Simulation summary

At the PBEsol+SOC level, dyscrasite (Ag3Sb) [Pmm2, No. 25] shows a plasma frequency of 6.3 eV, a Fermi velocity v_F (rms) of 1.01 ×10⁶ m/s, a ħω_ln of 6.0 meV, a coupling-weighted RMS phonon energy of 8.6 meV, a λ⟨(ħω)²⟩ of 46 meV² and a λ-weighted median phonon energy of 6.2 meV.
At the r2SCAN meta-GGA level, YZn3 [Pnma] shows a plasma frequency of 3.8 eV, a Fermi velocity v_F (rms) of 0.49 ×10⁶ m/s, a density of states at the Fermi level for both spins of 0.41 per eV per atom, a total e–ph coupling constant of 0.42, a transport EPC parameter of 0.43 and a phonon energy at 50% of the integrated transport EPC strength λ_tr of 13 meV.
According to r2SCAN meta-GGA, ErAl2Ge2 [P-3m1, No. 164] has a plasma energy ħω_p along a of 5.9 eV and an ω_p (E ∥ c) of 1.8 eV.
At the PBEsol+SOC level, Rb2Au3 [Immm] shows a plasma frequency of 3.9 eV, a Fermi velocity v_F (rms) of 0.88 ×10⁶ m/s, a ħω_ln of 6.5 meV, a coupling-weighted RMS phonon energy of 7.8 meV, a λ⟨(ħω)²⟩ of 14 meV² and a λ-weighted median phonon energy of 6.4 meV.
At the r2SCAN meta-GGA level, SrAu3In3 [Pmmn] shows a plasma frequency of 4.8 eV, a Fermi velocity v_F (rms) of 0.79 ×10⁶ m/s, a density of states at the Fermi level for both spins of 0.33 per eV per atom, a total e–ph coupling constant of 0.44, a transport EPC parameter of 0.43 and a phonon energy at 50% of the integrated transport EPC strength λ_tr of 6.5 meV.
At the r2SCAN meta-GGA level, SmPdIn [P-62m, No. 189] shows a plasma frequency of 3.5 eV, a Fermi velocity v_F (rms) of 0.29 ×10⁶ m/s, a ħω_ln of 9.7 meV, a coupling-weighted RMS phonon energy of 11 meV, a λ⟨(ħω)²⟩ of 140 meV² and a λ-weighted median phonon energy of 10 meV.
At the r2SCAN meta-GGA level, ScTe4 [P4/mcc, No. 124] shows a plasma frequency of 3.0 eV, a Fermi velocity v_F (rms) of 0.53 ×10⁶ m/s, a density of states at the Fermi level for both spins of 0.40 per eV per atom, a total e–ph coupling constant of 0.64, a transport EPC parameter of 0.65 and a phonon energy at 50% of the integrated transport EPC strength λ_tr of 9.7 meV.
At the r2SCAN meta-GGA level, BaNb7O9 [P4/mmm, No. 123] shows a plasma energy ħω_p along a of 3.5 eV and an ω_p (E ∥ c) of 1.5 eV.
At the r2SCAN meta-GGA level, PtGe2 [Pnnm, No. 58] shows a plasma frequency of 4.3 eV, a Fermi velocity v_F (rms) of 0.62 ×10⁶ m/s, a density of states at the Fermi level for both spins of 0.33 per eV per atom, a total e–ph coupling constant of 0.45, a transport EPC parameter of 0.45 and a phonon energy at 50% of the integrated transport EPC strength λ_tr of 12 meV.
At the r2SCAN meta-GGA level, BaAuSn3 [I4mm, No. 107] shows a plasma energy ħω_p along a of 5.3 eV and an ω_p (E ∥ c) of 2.1 eV.
At the PBEsol+SOC level, Pt7Cu [Fm-3m, No. 225] shows a plasma frequency of 6.2 eV, a Fermi velocity v_F (rms) of 0.42 ×10⁶ m/s, a density of states at the Fermi level for both spins of 1.23 per eV per atom, a total e–ph coupling constant of 0.39, a transport EPC parameter of 0.39 and a phonon energy at 50% of the integrated transport EPC strength λ_tr of 13 meV.
According to r2SCAN meta-GGA, MgZn2-type ZrRe2 has a plasma energy ħω_p along a of 4.1 eV and an ω_p (E ∥ c) of 4.4 eV.
At the r2SCAN meta-GGA level, CoIn3 [P42/mnm, No. 136] shows a plasma frequency of 2.3 eV, a Fermi velocity v_F (rms) of 0.43 ×10⁶ m/s, a density of states at the Fermi level for both spins of 0.22 per eV per atom, a total e–ph coupling constant of 0.20, a transport EPC parameter of 0.20 and a phonon energy at 50% of the integrated transport EPC strength λ_tr of 12 meV.
At the r2SCAN meta-GGA level, YbAg2Si2 [I4/mmm, No. 139] shows a plasma frequency of 4.6 eV, a Fermi velocity v_F (rms) of 0.61 ×10⁶ m/s, a ħω_ln of 17 meV, a coupling-weighted RMS phonon energy of 24 meV, a λ⟨(ħω)²⟩ of 87 meV² and a λ-weighted median phonon energy of 14 meV.
At the DFT (PBEsol) level, Ti5P3 [Pnma, No. 62] shows a plasma energy ħω_p along a of 1.6 eV, a Drude plasma frequency along b of 2.0 eV and an ω_p (E ∥ c) of 1.8 eV.
At the r2SCAN meta-GGA level, SrBe13 [Fm-3c, No. 226] shows a plasma frequency of 2.9 eV, a Fermi velocity v_F (rms) of 0.57 ×10⁶ m/s, a ħω_ln of 53 meV, a coupling-weighted RMS phonon energy of 59 meV, a λ⟨(ħω)²⟩ of 640 meV² and a λ-weighted median phonon energy of 59 meV.